Au1 Mn1 S2 [P2/c, no. 13]; DFT-PBEsol (remark: without LO-TO splitting); highest zone-center phonon: 412 cm-1
YPtP [P-6m2]; vdW-DF2; formation energy: -1.28 eV/atom
Gd2CuO4 [I4/mmm]; OFR2; calculated band gap: 0.00 eV [lab value: optical gap = 1.36 eV]
Al1 Ni8 [I4/mmm, no. 139]; PBEsol+DMFT; largest lasting moment of a d shell in the paramagnet: 0.229 μB; largest instantaneous moment of a d shell: 1.025 μB; mass enhancement of the quasiparticles: 1.971
orthorhombic Bi2Se3, under biaxial strain of +1.5% in the (001) plane, other dimensions fixed; DFT-r2SCAN; calculated band gap: 1.21 eV [lab value: unstrained Bi2Se3 (tetradymite, R-3m): band gap = 0.27 eV (298 K)]
Co2 Ir1 Ru1 Si4 [Pmmm, no. 47], at p = 5 GPa; optB88-vdW; density of states within about 0.2 eV of the Fermi level: 0.446 states/eV per atom
Co3 Mo2 Ni1 Pt2 [I-4m2, no. 119]; DFT-PBEsol; density: 13.54 g/cm³; mean distance to the nearest neighbour: 2.557 Å; lattice constant a: 3.754 Å; lattice constant c: 14.22 Å; mean distance from the Mo site to its 12 nearest neighbours: 2.609 Å
Pd1 Ru1 Si1 [P4/nmm, no. 129]; DFT-HSE06; density of states within about 0.2 eV of the Fermi level: 0.526 states/eV per atom